Calculated properties

According to r2SCAN+rVV10 shifted to the HSE06 gap, C15H17N5O2 [P-1, #2] has a n_∞ of 1.72, a high-frequency relative permittivity of 2.97, an optical constant n at 589 nm of 1.76, a long-wavelength Δn of 0.201, an optical birefringence at 589 nm of 0.223 and an Abbe coefficient of 27. When FeF3 (rhombohedral, R-3c) is measured, the refractive index is 1.54 (single crystal, at 525 nm). At the r2SCAN+U shifted to the HSE06 gap level, FeF3 [P6/mmm, #191] shows a n_∞ of 1.49, a high-frequency relative permittivity of 2.23, an optical constant n at 589 nm of 1.51, a long-wavelength Δn of 0.018, an optical birefringence at 589 nm of 0.020 and an Abbe coefficient of 31. According to r2SCAN+rVV10 shifted to the HSE06 gap, Cs2NaMg2H7 [I4/mmm] has a n_∞ of 1.85, a high-frequency relative permittivity of 3.41, an optical constant n at 589 nm of 1.90, a long-wavelength Δn of 0.022, an optical birefringence at 589 nm of 0.024 and an Abbe coefficient of 22. At the r2SCAN+rVV10 shifted to the HSE06 gap level, C24H34N4NiS4 [P-1, #2] shows a n_∞ of 1.75, a high-frequency relative permittivity of 3.08, an optical constant n at 589 nm of 1.79, a long-wavelength Δn of 0.178, an optical birefringence at 589 nm of 0.207 and an Abbe coefficient of 26. At the r2SCAN shifted to the HSE06 gap level, Ba3Ca3Mo2N8 [P2_12_12_1, #19] shows a n_∞ of 2.36, a high-frequency relative permittivity of 5.56, an optical constant n at 589 nm of 2.49, a long-wavelength Δn of 0.016, an optical birefringence at 589 nm of 0.021 and an Abbe coefficient of 13. According to r2SCAN+rVV10 shifted to the HSE06 gap, monohydrocalcite (CaCO3·H2O) has a n_∞ of 1.60, a high-frequency relative permittivity of 2.57, an optical constant n at 589 nm of 1.62, a long-wavelength Δn of 0.045, an optical birefringence at 589 nm of 0.047 and an Abbe coefficient of 71. According to r2SCAN+rVV10 shifted to the HSE06 gap, C14H12Cl2Te2 [C2/c] has a n_∞ of 1.97, a high-frequency relative permittivity of 3.90, an optical constant n at 589 nm of 2.06, a long-wavelength Δn of 0.187, an optical birefringence at 589 nm of 0.223 and an Abbe coefficient of 14. According to r2SCAN shifted to the HSE06 gap, CuNiSbS3 [P212121] has a n_∞ of 3.69, a high-frequency relative permittivity of 13.6, an optical constant n at 589 nm of 4.60, a long-wavelength Δn of 0.388, an optical birefringence at 589 nm of 1.040 and a photon energy at which the direct absorption coefficient reaches 1 μm⁻¹ of 1.63 eV.